| compound | case | theory | remark | Hf Bader charge (ground state) [e] | final-state Bader charge of Hf, including the core-hole charge [e] |
|---|---|---|---|---|---|
| hydroxylated monoclinic HfO<sub>2</sub>(-111) surface (2.3 terminal OH/nm², 2.3 bridging OH/nm²) | surface Hf atom (bonded to 6 O, and to Cl of the adsorbate; 1.6 Å below the adsorbate-free surface's top heavy atom) beside the adsorbed product of the step O-H* + HfCp2Cl2 → O-Hf(C5H5)2Cl* + HCl, coverage 0.76 × 10¹⁴ cm⁻² | r²SCAN on r²SCAN+rVV10 geometries | the product may have lower forms | 2.66 | 2.79 |